DFT results

TaCoIr (space group P63/mmc, No. 194), double counting: fixed, kelvin: 600 by r²SCAN+DMFT at 600 K with a fixed double counting, paramagnetic -> DMFT bandgap E_g in the PM phase 0.0 eV, correlation-induced mass enhancement calculated with DMFT 1.21, Sommerfeld constant per formula unit calculated within DMFT 5.5 mJ/(mol K²), largest long-lived local moment along one axis in paramagnetic DMFT 0.17 μB, maximum DMFT instantaneous local moment √⟨m_z²⟩ 1.38 μB
Sc6Mg5Hg (space group Cmmm, No. 65) by r²SCAN+rVV10 -> particle elongation (Gibbs–Wulff construction) 1.02, Wulff shape flatness 1.001, surface energy weighted by Wulff facet area fractions 1.22 J m⁻², energy of formation for a particle 5 nanometres in size 0.098 eV/atom, Wulff shape sphericity Ψ 0.94
CaPd3As2 (space group C2/m, No. 12), (11-3)-oriented surface by DFT (r2SCAN) -> work function Φ 4.38 eV
La2Cu2Ge3 (space group Cmcm, No. 63), (041)-oriented surface by DFT (r2SCAN) -> specific surface energy 1.12 J m⁻²
yttrium hafnate pyrochlore by hybrid DFT (HSE06) -> calculated direct gap E_g^dir 4.80 eV
W2Be (space group I4/mcm, No. 140) by DFT (r2SCAN) -> volumetric mass density 16.03 g/cm^3, decomposition energy (negative if stable) 56 meV/atom, cohesive energy of the solid 6.69 eV/atom, DOS at the Fermi level 0.30 per eV per atom
Sc4HfN4 (space group I4/m, No. 87) by DFT (r2SCAN) -> mean atomic volume 12.8 Å3/atom
SrPr4Sn15 (space group P4/mmm, No. 123), Br(i) center by DFT (r2SCAN) (remark: with one Sn atom pushed out of its site, with the framework broken) -> interstitial bromine binding energy 0.79 eV
Sc2Cu3Si (space group P63/mmc, No. 194), (10-10)-oriented surface by DFT (r2SCAN) -> non-dissociative H2 adsorption energy with the r2SCAN functional -0.22 eV
Sc6Cu2O (space group P21/c) by DFT (r2SCAN) -> E_surf for the lowest-energy termination of the most easily formed face 1.59 J m⁻²
chalcopyrite BeSnAs2 (space group I-42d, No. 122) by DD-r²SCANH with spin-orbit coupling -> calculated energy band gap 1.19 eV
thorium oxytelluride (space group P4/nmm, No. 129) by DFT (r2SCAN) -> E_f -2.90 eV/atom
Sn3WO6 (space group R-3, No. 148) by hybrid DFT (HSE06) -> magnetic moment per atom 0.00 μ_B/atom
Cu8Sn (space group I4/mmm, No. 139) by DFT (r2SCAN) -> net transport spin polarization along the majority-spin direction 0.00 %, minimum plasma energy ħω_p over all directions 7.40 eV, largest principal value of the plasma frequency tensor 7.57 eV, resistivity × mean free path (ρλ) 9.0 10⁻¹⁶ Ω m², (ρλ)_min (best transport axis) 8.4 10⁻¹⁶ Ω m², ρλ along the worst axis 9.3 10⁻¹⁶ Ω m²
Zr6RuO (space group P-1), (201) surface by DFT (r2SCAN) -> work function Φ 3.95 eV
La3Au3Bi4 (space group I-43d, No. 220) by the study of doping limits (r²SCAN, against HSE06's band edges) -> n-type pinning energy below the CBM -0.317 eV, p-type pinning level E_pin − E_VBM -0.32 eV
NdMn4Al8 (space group I4/mmm) by DFT (r2SCAN) -> r.m.s. velocity on the Fermi surface 3.46 10⁵ m/s
Zr10Ga3Sb3 (space group P-62m, No. 189), (10-10)-oriented surface by DFT (r2SCAN) -> work function Φ 4.21 eV
YSc2S3 (space group P-3m1) by DFT (r2SCAN) -> E_f -2.15 eV/atom
HfTa2N (space group P4/nmm, No. 129), (110)-oriented surface by DFT (r2SCAN) -> specific surface energy 2.21 J m⁻²
NaCN2H (space group Pbcm) by hybrid DFT (HSE06) -> calculated direct gap E_g^dir 5.56 eV
SrAu2O4 (space group I41/a) by hybrid DFT (HSE06) -> calculated energy band gap 3.26 eV
Ni7SnO16 (space group P-3m1) by r²SCAN+U+rVV10 -> magnetic moment per atom 0.00 μ_B/atom
2H delafossite YCuO2, (10-10)-oriented surface by the study of adsorption in HSE06 (starting from r²SCAN's structures) -> OH adsorption energy (HSE06) 0.52 eV
Li5SbO5 (space group C2/m, No. 12) by hybrid DFT (HSE06) -> calculated energy band gap 4.92 eV
Hf7Rh3 (space group P63mc, No. 186) by DFT (r2SCAN) -> calculated energy band gap 0.00 eV
HfZrNiP (space group P21/m, No. 11) by DFT (r2SCAN) -> magnetic moment per atom 0.00 μ_B/atom
Rh4Ga13 (space group C2/m, No. 12), (20-1)-oriented surface by DFT (r2SCAN) (remark: perhaps lowered by a distortion) -> specific surface energy 0.70 J m⁻²
chalcopyrite copper gallium diselenide (space group I-42d, No. 122), V(Cu)⁰ center by DFT (r2SCAN) -> change in total supercell magnetisation on introducing a vacancy 0.00 μB
TbAlSi2O7 (space group P21/c, No. 14), face: (0 1 1) by r²SCAN+rVV10, with faces that a learned potential relaxed and DFT didn't -> nanoparticle formation energy ΔE_f at a size of 5 nm, using slab models relaxed only with a machine-learned interatomic potential -3.271 eV/atom
BiBr2F (space group Immm, No. 71) by an optimally tuned hybrid with spin-orbit coupling -> calculated energy band gap 3.40 eV
ordered CuAlSe1.5S0.5 (space group C2, No. 5), Cu(i) center by r²SCAN, against HSE06's band edges -> E_C − E_D 0.45 eV, acceptor CTL w.r.t. VBM 2.01 eV, ionization energy of the deepest defect level, measured from the nearer band edge 0.45 eV